Computed values

Q: What does r²SCAN give for RhZr<sub>4</sub>Si (#97)?
A: The maximum ρλ over the transport axes is 37.3 ×10⁻¹⁶ Ω m².